formula & space group & method & volume [Å³ per atom] \\
\hline
CdP & Pbca & PBE & 22.0 \\
ordered ZnS$_{0.5}$Se$_{0.5}$ & P-4m2, No. 115 & PBEsol & 20.7 \\